Computed values

| crystal | theory | remark | result |
|---|---|---|---|
| 4H-SiC crystal grown in hydrogen (10^−1 bar, 1400 °C, anion share 0.9) with Al incorporated at 10^17.7 cm⁻³ | VASP (PBEsol with hybrid band edges) | hydrogen from H2 or its compound with the anion, whichever gives it the lower chemical potential | log10 of the hole concentration in cm⁻³ 15.69; log10 of the compensating charge concentration in cm⁻³ 13.21; supersaturation in energy terms -0.809 eV |
| WS2, doped with 10^20.5 cm⁻³ Nb, grown at 1100 °C with anion share 0.75 and 10^−3.5 bar of hydrogen, annealed at 425 °C | HSE06 defect energies in mass action | hydrogen from H2 or its compound with the anion, whichever gives it the lower chemical potential | log10 of the hole concentration in cm⁻³ 20.50; log₁₀(solubility/cm⁻³) 20.63; supersaturation in energy terms -0.0888 eV |
| GaAs grown in a hydrogen ambient (10^−3.5 bar, 1000 °C, anion share 0.5) with Be at a doping level of 10^18 cm⁻³ and given a post-growth anneal at 350 °C | VASP (PBEsol with hybrid band edges) | - | log10 of the hole concentration in cm⁻³ 17.96; acceptor binding energy 0.0202 eV; log10 of the compensating charge concentration in cm⁻³ 15.43; supersaturation in energy terms -1.18 eV |